First-principles data

GaAs, (Se_As + V_Ga) complex, charge -1, spin 1/2, about Cs symmetry, nucleus: As with 4 Ga at 2.45 to 2.49 Å, 4.17 Å from the atom with the most spin, mean of 2 alike by DD-PBE0 on HSE06 geometries (remark: probably depends on the cell's size) -> ⁷⁵As nuclear quadrupole coupling constant 14.3 MHz, Voronoi spin population of the atom 0.040 electrons